When Sr5In2As6 in Pbam is calculated with r²SCAN+rVV10, the average atomic basin volume of strontium from Bader analysis is 19.8 Å³, the average atomic basin volume of indium from Bader analysis is 23.4 Å³ and the average atomic basin volume of arsenic from Bader analysis is 37.0 Å³.
When C10H8N2O4Zn in P-1 is calculated with r²SCAN+rVV10, the electron effective mass at 3° from the b axis is 2.9 m_0, the effective mass of electrons along the ab-plane normal is 9.0 m_0 and the effective electron mass at 5° to the a direction is 37 m_0.
When Fr2Ag2SeS in P21/m is calculated with r²SCAN+rVV10, the formation energy from the elements is -0.7 eV atom⁻¹.
When C12H12ClNO5 in P21 is calculated with r²SCAN+rVV10 shifted to the HSE06 gap, the refractive index at 589 nm for light polarized at 50° to a is 1.67, the refractive index n along [010] at λ = 589 nm is 1.72 and the refractive index at 589 nm at 36° to the c axis is 1.80.
We ran r²SCAN+rVV10 on C8H14CuO12 in P21 and found that its 46 component of the elastic stiffness tensor in Voigt notation is 2.0 GPa.
We ran r2SCAN on YMnInS3 in Cmcm and found that its hole effective mass along c is 1.0 m_0, its hole mass along the a-axis is 1.0 m_0 and its mh* (∥ b) is 2.1 m_0.
We ran r²SCAN+rVV10 on La2Sb in P4/nmm and found that its slope of ln(magnetic moment) vs. ln(volume) is 0.32 and its bulk modulus of elasticity is 54.2 GPa.
We ran r2SCAN on MnPd3In2 in Cmmm and found that its avg. Bader charge (Mn) is 0.87 e, its avg. Bader charge (Pd) is -0.69 e and its avg. Bader charge (In) is 0.60 e.
We ran r2SCAN on La2Mg4IrCu in Amm2 and found that its formation energy from the elements is -0.3 eV atom⁻¹.
When SrY5Se6 in C2/m is calculated with r²SCAN+rVV10, the N_4d(EF) of Sr in states/(eV·Sr atom) is 0.32, the N_4d(EF) of Y in states/(eV·Y atom) is 0.82 and the N_4p(EF) of Se in states/(eV·Se atom) is 0.070.
We ran r2SCAN on barium tetrafluoroborate (Ba(BF4)2) in R-3m and found that its avg. Bader charge (Ba) is 1.81 e, its avg. Bader charge (B) is 2.52 e and its avg. Bader charge (F) is -0.86 e.
We ran r²SCAN+U on Mn2HfTaO8 in Cmmm and found that its electric field gradient Vzz at Mn is 4.46 ×10²¹ V/m², its η of the EFG at Mn is 0.70, its magnitude of e²qQ/h at the Mn site is 35.6 MHz, its highest nuclear quadrupole resonance frequency of manganese is 9.88 MHz, its electric field gradient Vzz at Hf is -13.6 ×10²¹ V/m² and its η of the EFG at Hf is 0.81.